First-principles data

[DFT (r2SCAN)] tetragonal Th-Ta compound Th2Ta (I4/mcm): formation energy from the elements = 0.29 eV/atom
[r2SCAN-L] hexagonal distrontium germanide (Sr2Ge) (P-62m): formation energy from the elements = -0.56 eV/atom
[DFT (r2SCAN)] tetragonal Ta-Re-Pt compound Ta5Re2Pt2 (I4/mmm): formation energy from the elements = -0.53 eV/atom
[DFT (r2SCAN)] triclinic scandium zirconium carbide Sc3Zr7C9 (P1): formation energy from the elements = -0.87 eV/atom